crystal	symmetry	case	method	remark	result
clean Cu(111) surface	-	full inhibitor layer of benzenethiol (bound by PhSH → C6H5S* + ½ H2), supercell area 1.48 nm², surface density 5.4 molecules per nm²	r2SCAN+rVV10	the full layer is bonded otherwise than a lone molecule	workfunction 3.28 eV
near-interfacial V_O defect with one S atom added, a-HfO₂ on a-InGa₃Zn₂O₈	-	at a depth of 0.7 Å in amorphous InGa₃Zn₂O₈ from interface 1	HSE06	one site in one model; the glass itself may hold the carrier; includes a wider rearrangement of the stack; this method missed its lab check	thermodynamic charge-state transition energy (+4/0) measured from the valence band top of amorphous InGa₃Zn₂O₈ 2.38 eV
4H-silicon carbide	-	(Fᵢ–Oᵢ) defect complex, 4H polytype, charge +1, Cs symmetry, local vibrational mode: the only one, mainly a stretch of C-O	HSE06 at r2SCAN's lattice	-	harmonic frequency ω 1220 cm-1
NiBe	Pm-3m	-	HSE06	not checked against measurements; the lattice has imaginary phonons at 295 K in one or more functionals	Sharvin conductance per unit area through the (001) plane 0.881 ×10¹⁵ S/m²; Sharvin conductance per unit area through the (110) plane 0.814 ×10¹⁵ S/m²; Sharvin conductance per unit area through the (111) plane 0.820 ×10¹⁵ S/m²; mean ballistic G/A, averaged over all planes 0.833 ×10¹⁵ S/m²
amorphous SiO2 with 4.1 OH per nm², carrying the product of O-H* + Ru(dmpd)2 → O-Ru(dmpd)* + Hdmpd	-	reaction Ru(dmpd)* + H2 → RuH* + Hdmpd, surface cell area 1.45 nm²	r2SCAN+rVV10	one patch of a glass that a learned potential made; the precursor's own reaction is doubtful; the slab has a lower form	H–C separation at the saddle point for the bond that forms 1.70 Å; Ru–H separation at the saddle point for the bond that forms 1.62 Å; interatomic H–H distance at the TS for a bond that breaks 1.56 Å; smallest of the 5 scissile ruthenium–carbon bond distances at the transition state 2.05 Å; longest ruthenium–carbon distance in the transition state among the 5 such bonds broken in the reaction 2.28 Å; TS imaginary frequency (lower bound) 539 cm-1
single-atom Co on a suspended graphene sheet with a 4N-substituted divacancy rim	-	adsorption site, 70-atom periodic sheet	r2SCAN+rVV10	-	WF, atom side 4.19 eV
cubic TiN (titanium mononitride)	Fm3̄m	freestanding 1.06 nm (100) film, thickness 5 ML, temperature 300 K, current direction [011]	PBEsol on rescaled r2SCAN geometries	not checked against measurements	ballistic conductance per unit width 17.5 G₀/nm; Sharvin conductance per unit area 1.29 ×10¹⁵ S/m²; ballistic conductance per unit area normalised by its bulk value 1.02; conductivity normalised by its bulk value at the same constant τ 0.947
Hf(OtBu)4 adsorbed on amorphous Al2O3 with 7.2 OH per nm²	-	molecular adsorbate, areal density 0.45 nm⁻²	r2SCAN+rVV10	partly dissociated, with a bond stretched by over 18%; one small patch, and a learned potential made the glass; the surface is metastable, as it has a lower form; a bond of the surface opens	length of the shortest adsorbate-to-surface Hf-O bond 2.33 Å; length of the shortest adsorbate-to-surface O-Al bond 1.83 Å; maximum change in Hf–O bond length upon adsorption 0.408 Å; maximum change in C–O bond length upon adsorption 0.034 Å
gas-phase reaction SiH3(OMe) → SiH2(OMe) + H	-	-	ωB97M-V//PBE0-D3(BJ)	-	bond dissociation energy at 298 K (as an enthalpy) 388.9 kJ mol⁻¹; ΔG (298 K, 1 bar) 352 kJ mol⁻¹; ΔG (500 K, 1 bar) 327 kJ mol⁻¹; ΔG (700 K, 1 bar) 300 kJ mol⁻¹
gaseous NiOF⁻	-	triplet, anion of: fluorooxonickel	ωB97X-D3(BJ)	-	harmonic wave number ν̃ of vibration 1 of 4 in order of increasing energy 172 cm-1; harmonic wave number ν̃ of vibration 2 of 4 in order of increasing energy 175 cm-1; harmonic wave number ν̃ of vibration 3 of 4 in order of increasing energy 542 cm-1; harmonic wave number ν̃ of vibration 4 of 4 in order of increasing energy 911 cm-1
water-solvated [As(C₃H₃O₄)(OH)₂] complex	-	trigonal pyramidal, singlet, ligand bound by 1 carboxyl O, protonated at carboxyl O; ligand, in any protonation state: malonate	ωB97M-V/SMD//B3LYP-D4 with no outer waters	-	ε_HOMO -10.399 eV; orbital energy of the possibly diffuse LUMO 0.919 eV; implicit solvation energy -101.6 kJ mol⁻¹; dipole moment 7.97 D
gas-phase dissociation SiCl2(thf)⁺ → SiCl(thf)⁺ + Cl	-	thf: tetrahydrofuran	ωB97M-V//ωB97X-D3(BJ)	not checked against measurements	dissociation energy at 0 K 2.50 eV